| Compound | System | Theory | Remark | Lower estimate of log10 of the relative uptake rate, Pt(111) vs. SiOCH, at T = 250 °C | Lower estimate of log10 of the relative uptake rate, Pt(111) vs. SiOCH, at T = 350 °C | Upper limit of the log10 uptake-rate ratio Pt(111)/SiOCH at 250 °C | Upper limit of the log10 uptake-rate ratio Pt(111)/SiOCH at 350 °C |
|---|---|---|---|---|---|---|---|
| clean Pt(111) vs. SiOCH modelled as methylated a-SiO2 with 2.8 Si-CH3/nm² and 1.4 OH/nm² | initial uptake of tricarbonyl(trimethylenemethane)ruthenium after the inhibitor bis(dimethylamino)dimethylsilane (100 Pa; a layer with a one-molecule gap in each cell wherever it stays, which leaves SiOCH with none), P_prec = 10 Pa | transition-state theory on optB88-vdW//r²SCAN+rVV10 (no better than guessing on published processes) | r2SCAN+rVV10 missed its lab check on sticking probabilities; first steps on ideal surfaces, not a film's selectivity; one patch of a glass that a learned potential made; the limits are for a further step that takes 1 s or no time; the slab may have a lower form; this approach missed its lab check on selectivity; uptake on Pt(111) may be too high; uptake on SiOCH may be too low | 7.5 | 7.0 | 9.1 | 10.5 |